Task: estimate the hybrid DFT (HSE06) result for Co on In's site in bixbyite In2O3 (space group Ia-3) (charge -1, spin 3/2, on the In site with 6 O at a mean 2.19 Å, about C2 symmetry, nucleus: In with 6 O at 2.16 to 2.21 Å, 3.78 Å from the atom with the most spin, mean of 2 alike) (remark: rough, as it's sensitive to the k-mesh; the isotropic part lacks core polarization).
Answer: principal ¹¹⁵In hyperfine value (smallest in size) 7.42 MHz, principal ¹¹⁵In hyperfine value (middle in size) 7.71 MHz and principal ¹¹⁵In hyperfine value (largest in size) 9.22 MHz